First-principles data

When HgCd2Se2Te in P3m1 is calculated with GGA-PBEsol, the shear modulus (Hill average) is 14.27 GPa, the Young's modulus (Hill average) is 38.93 GPa, the elastic constant C11 is 71.50 GPa, the elastic constant C12 is 38.39 GPa, the elastic constant C13 is 33.51 GPa and the elastic constant C33 is 75.27 GPa.

We ran HSE on a (10-10)-oriented surface of Ir3Ru in P63/mmc (9.4 Å film) and found that its density of states within about 0.2 eV of the Fermi level is 1.001 states/eV per atom.

When Mn4PAs3 in Pm is calculated with PBEsol+DMFT, the largest lasting moment of a d shell in the paramagnet is 1.457 μB, the largest instantaneous moment of a d shell is 2.329 μB and the mass enhancement of the quasiparticles is 2.979.

We ran r²SCAN on a neutral Se-on-Sn antisite in a sheet of ZrSn2Se6 (36-atom cell, from the pure elements) and found that its formation energy is 1.75 eV.

When a (101)-oriented surface of Fe4RuZr5 in P4/mmm (9.3 Å film) is calculated with HSE (remark: doubtful: it includes the strain energy of another functional's geometry), the surface energy is 1.84 J/m².

When a (010)-oriented surface of TcBa3O6 in C2/m (9.0 Å film) is calculated with r²SCAN, the mean distance to the nearest neighbour is 2.116 Å, the distance between the film's outermost nuclei is 8.384 Å and the shortest distance between two atoms is 1.769 Å.

When the (010) surface of InAl2B2As5 in Cm (7.5 Å film) is calculated with HISS, the calculated smallest direct gap is 1.795 eV.

When neutral Pt_Sn in PtSnHfS6 in P3m1 (36-atom cell, from the pure elements) is calculated with HSE06+D3(BJ) (remark: doubtful: it includes the strain energy of another functional's geometry), the formation energy is 0.25 eV.

When a (0001) surface slab of AlCo2Ge2 (about 9 Å thick (on the ordered crystal's own axes), with Si for the outermost Ge) is calculated with rVV10, the density of states within about 0.2 eV of the Fermi level is 0.331 states/eV per atom.

We ran mBEEF on neutral V_Te in SnHgAg2Te4 in I-42m (32-atom cell, from the pure elements) (remark: doubtful: it includes the strain energy of another functional's geometry) and found that its formation energy is 0.88 eV.

We ran r²SCAN-L on NaPSe3 in P-1 (remark: doubtful: it includes the strain energy of another functional's geometry) and found that its formation energy is -0.48 eV per atom.

We ran GGA-PBEsol on Al2ZnPdAg8 in P4mm (middle pair) and found that its density of states within about 0.4 eV of the Fermi level is 0.299 states/eV per atom.

When a (010)-oriented surface of Zn2SeTe in Cm (6.2 Å film) is calculated with HSE, the calculated smallest direct gap is 2.753 eV. In experiments on bulk ZnSe0.5Te0.5 (alloy, F-43m), the band gap is 2.3 eV.

When Al5N3As2 in C2 is calculated with HSE, the mean distance from Al to its 2 nearest neighbours is 1.942 Å.

We ran r²SCAN on Sn_V in a sheet of V2PtS6 (1 in 6) (remark: doubtful) and found that its work function is 6.00 eV.

We ran r²SCAN+D4+SOC on the (110) surface of La3Cu2Zn in P4/mmm (5.1 Å film) (remark: doubtful) and found that its density of states within about 0.2 eV of the Fermi level is 1.190 states/eV per atom.